According to r²SCAN, the orthorhombic B1 Ti1 W1 (151) surface (space group #63) has a surface energy per unit area of 3.4 J m-2.
According to r2SCAN+rVV10, orthorhombic Ba2 K1 O1 (space group #67) (spin-unpolarized) has an E_form of -1.4 eV per atom.